Simulation summary

hexagonal Laves phase Mn2Co3Ge (space group P63/mmc), -1.5% biaxial strain in the (11-20) plane, other dimensions held
functional: r2SCAN
⟨d_NN⟩: 2.437 Å
shortest Mn–neighbor distance in the first coordination shell: 2.732 Å
first-shell Mn bond distance (max.): 2.939 Å

delta′-NbN (space group P63/mmc), +1.12% shear strain between [0001] and [1-100]
functional: r2SCAN
⟨d_NN⟩: 2.200 Å
shortest N–neighbor distance in the first coordination shell: 2.199 Å
first-shell N bond distance (max.): 2.223 Å

hexagonal Ni7Hf (space group P-6m2, No. 187), shear strain of +2.4% between the [1-100] and [0001] directions
functional: PBEsol
⟨d_NN⟩: 2.452 Å
shortest Ni–neighbor distance in the first coordination shell: 2.393 Å
first-shell Ni bond distance (max.): 2.683 Å

rhombohedral TlLiKAs (space group R3m, No. 160), using the KLiTlSb cell parameters
functional: PBEsol
⟨d_NN⟩: 3.023 Å
As-site bond length averaged over the 3 nearest neighbours: 2.719 Å

BaCu2S2 (space group I4/mmm), +5.4% shear strain between [001] and [100]
functional: PBEsol
⟨d_NN⟩: 2.503 Å
shortest Cu–neighbor distance in the first coordination shell: 2.342 Å
first-shell Cu bond distance (max.): 2.382 Å

cubic PtW3 (space group Pm-3n, No. 223), using the Cr3Pt cell parameters
functional: PBEsol
⟨d_NN⟩: 2.374 Å
W-site bond length averaged over the 14 nearest neighbours: 2.680 Å

La2PdPtAl2N2 (space group P21/m), on the lattice of La2PdPtGa2N2
functional: r2SCAN
⟨d_NN⟩: 2.160 Å
mean first-shell distance at the Al site: 1.879 Å

AsSe2 (space group R-3m), on the lattice of SbSe2
functional: r²SCAN+D3(BJ)
⟨d_NN⟩: 2.676 Å
As-site bond length averaged over the 6 nearest neighbours: 2.676 Å

cubic AgGaKFrCl6 (space group F-43m, No. 216), using the FrKScAgCl6 cell parameters
functional: HSE06
⟨d_NN⟩: 2.713 Å
Ga-site bond length averaged over the 6 nearest neighbours: 2.407 Å

Sr4AgCu3 (space group Pmm2), +1% uniaxial strain along [100], other dimensions held
functional: r2SCAN
⟨d_NN⟩: 2.898 Å
shortest Cu–neighbor distance in the first coordination shell: 2.528 Å
first-shell Cu bond distance (max.): 2.671 Å

cubic TaSTe (space group F-43m, No. 216), using the HfSTe cell parameters
functional: r2SCAN
⟨d_NN⟩: 2.625 Å
Ta-site bond length averaged over the 3 nearest neighbours: 2.425 Å

monoclinic BiHfBa2O6 (space group P21/c, No. 14), using the Sr2HfBiO6 cell parameters
functional: PBEsol
⟨d_NN⟩: 2.168 Å
Ba-site bond length averaged over the 8 nearest neighbours: 2.827 Å

HfNiAl (space group P-62m), -3.6% uniaxial strain along [1-100], other dimensions held
functional: r2SCAN
⟨d_NN⟩: 2.502 Å
shortest Hf–neighbor distance in the first coordination shell: 2.629 Å
first-shell Hf bond distance (max.): 2.966 Å

SiSe2 (space group P21/c), on the lattice of SiS2
functional: r2SCAN
⟨d_NN⟩: 2.260 Å
Se-site bond length averaged over the 2 nearest neighbours: 2.262 Å

monoclinic C4H10N4O2 (space group P21/c, No. 14), shear strain of +5.4% between the [010] and [001] directions
functional: HSE06+D3
⟨d_NN⟩: 1.085 Å
shortest H–neighbor distance in the first coordination shell: 0.991 Å
first-shell H bond distance (max.): 1.094 Å

MnCo2Pt8 (space group C2/m), on the lattice of MnCo2Ni8
functional: PBEsol
⟨d_NN⟩: 2.407 Å
Pt-site bond length averaged over the 12 nearest neighbours: 2.468 Å